DFT results

- HfVCl6 (P-31c): Boltzmann equation in r2SCAN+U+rVV10 (remark: without scattering by spins) lowest directional κL at room temperature (vdW-corrected r²SCAN+U) 0.75 W/(m·K), κL,max/κL,min (300 K, r2SCAN+U+vdW) 4.09, r2SCAN+U+rVV10 mean lattice thermal conductivity κl at room temperature 2.29 W/(m·K)
- α-copper iodate: Boltzmann equation in r2SCAN+U+rVV10 (remark: without scattering by spins) lowest directional κL at room temperature (vdW-corrected r²SCAN+U) 1.56 W/(m·K), κL,max/κL,min (300 K, r2SCAN+U+vdW) 1.75, r2SCAN+U+rVV10 mean lattice thermal conductivity κl at room temperature 2.06 W/(m·K)